Computed values

With PET-MAD-S 1.6 (machine-learned potential), we obtain for BeCd3Se6Zn2 in P3m1 a lowest Γ-point phonon frequency excluding acoustic modes (imaginary reported as negative) of 23.24 cm-1.

Calculations on BaF2 in P63/mmc with HSE06+BSE yield a binding energy E_bind of the lowest momentum-direct exciton of 1.095 eV, a R(589 nm) of 6.792 %, a refractive index at 589 nm of 1.705, a refractive index at 193 nm of 2.075 and an absorption index k at 193 nm of 0.000. In experiments on BaF2 (phase not stated), the refractive index is 1.475 (wavelength not clearly stated).